Computed values

[HSE06] Ca2RhZn3, (10-10)-oriented film, approximately 9 Å thick, indexed in the ordered unit cell, with Ba on the outermost Ca sites: E_vac − E_F = 1.97 eV
[PBEsol] Fe2PtNi (No. 139), neutral Ni monovacancy, pure-element reservoirs, 32-atom supercell: formation enthalpy = 2.12 eV
[mTASK] ordered Na1.5Li0.5CO3 (No. 187) (remark: doubtful): hole effective mass (harmonic mean over directions) = 2.183 m₀
[PBEsol] Li3Ce2C4O12F (No. 194): magnetic moment per atom = 0.09 μB per atom
[r2SCAN] HfPt6Ag (P4/mmm), neutral Hf vacancy, 32-atom cell, from the pure elements: formation enthalpy = 5.78 eV
[r2SCAN] Y4PtZn2Al (R-3m), (11-20) surface, 9.9 Å film: surface energy γ = 1.12 J m⁻²
[HSE06] Cs4HBr3 (No. 65), Te substituting for Br (site 1 of 2), doped with 8.33% tellurium: a = 10.30 Å, lattice constant b = 14.43 Å, cell parameter along the c axis = 5.048 Å, average of the 6 shortest interatomic distances from the doping site = 3.878 Å, relative change in volume per atom = 1.010 %
[HSE06] hexagonal InGaO3 (No. 194): calculated largest energy gap near the Fermi level = 3.260 eV, calculated ε(lowest unoccupied) − ε(highest occupied) = 3.260 eV; vs measured: InGaO3 (β-Ga2O3 type, C2/m): band gap 3.3 eV (approximate)
[rev-vdW-DF2] LiRuO3 (No. 161): average DOS within approximately ±0.2 eV of the Fermi level = 0.591 states/eV per atom
[LC-ωPBE] Lu2CCl2 (No. 12): calculated band gap = 6.47 eV
[HISS] VIr6Rh (No. 123), neutral Ir-on-vanadium antisite defect, simulation box of 32 atoms: average DOS within approximately ±0.4 eV of the Fermi level = 0.664 states/eV per atom
[PBEsol] Sr2ZnSb2 (No. 36): bulk modulus K = 37 GPa
[PBEsol] AuCu6Sn5 (No. 187), neutral Cu self-interstitial, simulation box of 36 atoms: average DOS within approximately ±0.4 eV of the Fermi level = 0.360 states/eV per atom
[MACE-MPA-0 (machine-learned potential)] Ca3CuN2S (No. 123): atomic volume = 17.9 Å3/atom
[PBEsol] CaCo6Sb4 (P-6m2): a = 7.144 Å, cell parameter along the c axis = 3.861 Å
[HSEsol] GaAl3BAs5 (R3m), (11-20) surface, 3.9 Å film (remark: doubtful: it includes the strain energy of another functional's geometry): surface energy γ = 0.58 J m⁻²